Calculated properties

Task: estimate the DFT (LDA) result for CsKMoOF5 (Imm2) (remark: doubtful: it includes the strain energy of another functional's geometry).
Answer: mixing enthalpy with respect to I4mm Cs2MoOF5 and I4mm K2MoOF5 13.45 meV/atom